{"formula": "Cd4S3Se", "sg": "#25", "case": "neutral Cd vacancy (V(Cd)) (next to 4 S), 32 atoms per supercell", "xc": "r²SCAN", "remark": "doubtful: the moment doesn't fit the electron count, so bands are partly filled on this k-mesh", "total spin moment m_s of the cell [Bohr magnetons]": 0.889, "maximum site-projected spin moment [Bohr magnetons]": 0.144}
{"formula": "YSc2AlN4", "sg": "P2/m", "case": "neutral Sc vacancy (site 2 of 2), 32-atom cell", "xc": "PBEsol", "remark": "doubtful: the moment doesn't fit the electron count, so bands are partly filled on this k-mesh", "total spin moment m_s of the cell [Bohr magnetons]": 1.139, "maximum site-projected spin moment [Bohr magnetons]": 0.141}
{"formula": "α-PbF2", "case": "substitutional In impurity at the Pb site (In(Pb)), 1/8 substitution", "xc": "r²SCAN", "total spin moment m_s of the cell [Bohr magnetons]": 1, "maximum site-projected spin moment [Bohr magnetons]": 0.476}
{"formula": "Ge5Si9", "sg": "#1", "case": "neutral Ge vacancy (V(Ge)) (site 1 of 5), 28 atoms per supercell", "xc": "mBJ", "remark": "doubtful: the moment doesn't fit the electron count, so bands are partly filled on this k-mesh", "total spin moment m_s of the cell [Bohr magnetons]": 0.667, "maximum site-projected spin moment [Bohr magnetons]": 0.139}